Q: What does LAK give for ordered SrAs1.5P1.5 (space group Cm, monoclinic)?
A: The median energy of optical excitations is 4.025 eV.